formula	system	theory	remark	mean E_seg per solute atom (vs. most stable site in bulk RuAl, negative = bound) [eV]
oxygen-containing Σ75 asymmetric boundary (3 -4 0)/(2 -11 10) (52.2° misorientation) in RuAl (CsCl type)	energetically lowest configuration sampled, 1.5 solute atoms per square nanometre	r2SCAN	not checked against measurements	-1.82